## SnSiO4 (P-421m), (100) surface, 4.5 Å film
PBE results
electron affinity: 5.4 eV

## open-framework Si (Si24) (Cmcm), (001) surface, 19.1 Å film, hydrogen-capped
AM05 results
electron affinity: 3.8 eV